clean W(110) surface, reaction MoOCl4 → MoOCl3* + Cl* at a full inhibitor layer of aniline (bound by aniline → C6H6N* + ½ H2; 2.7 per nm²), less one molecule per cell,, lateral cell area 1.48 nm², under 10 Pa of gas by transition-state theory on rev-vdW-DF2//r2SCAN+rVV10 (remark: not checked against measurements; from a constrained structure, not a true saddle; its electronic state is in doubt; the product can fall back, so it assumes a further step that takes 1 s; with estimated vibrations) -> base-10 logarithm of the per-site net rate in s⁻¹ at 250 °C, assuming no competing reactions -0.5, base-10 logarithm of the per-site net rate in s⁻¹ at 400 °C, assuming no competing reactions -0.4, base-10 logarithm of the per-site net rate in s⁻¹ at 550 °C, assuming no competing reactions -0.3
H/Ge(100)-(2×1) at one H per dimer atom, reaction Ge-H* + MoF6 → Ge-MoF5* + HF, lateral cell area: 1.28 nm² by HSE06-D3(BJ)//r2SCAN+rVV10 (remark: not checked against measurements) -> overall reaction energy, separated reactants to separated products -0.19 eV
amorphous HfO2 with 6.7 OH per 100 Å² of surface, reaction O-H* + HfCl4 → O-HfCl3* + HCl at a full inhibitor layer of benzoic acid (bound by PhCOOH + OH* → C7H5O2* + H2O; 5.0 per nm²), less one molecule per cell,, lateral cell area: 1.19 nm² by rev-vdW-DF2//r2SCAN+rVV10 (remark: not checked against measurements; a higher saddle may lie on the way; a surface atom is drawn up, over an unknown barrier; an unconfirmed saddle; one patch of a glass that a learned potential made; the inhibitors move aside, over an unknown barrier) -> ETS relative to the separated reactants 0.51 eV, activation barrier from the adsorbed state 0.91 eV, inhibitor-induced shift in transition-state energy (inhibited minus uninhibited surface, each at its best site) 1.82 eV
pristine TiN(100), reaction MoO2Cl2 → MoO2Cl* + Cl* at a full inhibitor layer of butanoic acid (bound by nPrCOOH → C4H7O2* + ½ H2; 5.6 per nm²), lateral cell area 1.78 nm², under 10 Pa of gas by transition-state theory on rev-vdW-DF2//r2SCAN+rVV10 (remark: not checked against measurements; from a constrained structure, not a true saddle; its electronic state is in doubt; the adsorbed precursor is ionized, so this holds only at about one per cell; with estimated vibrations) -> Arrhenius activation energy at 400 °C, relative to the adsorbed state 3.35 eV, log10 of the rate constant from the adsorbed state in s⁻¹ at 400 °C -14.5